Simulation summary

monoclinic ZrO2 (P21/c), Si on Zr's site next to a vacancy of O, charge -1, spin 1/2, on the O site with 3 Zr at a mean 2.09 Å, about C1 symmetry, nucleus: Zr with 6 O at 2.03 to 2.20 Å, 3.45 Å from the atom with the most spin | hybrid DFT (HSE06) (remark: the isotropic part lacks core polarization) | b(⁹¹Zr) (axial hf coupling, A∥ = a + 2b): -2.17 MHz